{"compound": "RbAuO2", "space_group": "Cmcm", "system": "(100) surface, 4.7 Å film", "method": "PBE", "calculated band gap [eV]": 1.61}
{"compound": "WSTe", "space_group": "R3m", "system": "sheet, 1 layer", "method": "r2SCAN+rVV10", "remark": "doubtful", "ionization potential [eV]": 5.99}